Computed values

With PBE, we obtain for a sheet of InSe an E_vac − E_VBM of 5.99 eV.